Simulation summary

Q: What does r²SCAN + spin-orbit coupling give for C18H26K2N2O4S4 (P-1, triclinic)?
A: The r²SCAN bandgap including SOC is 2.99 eV.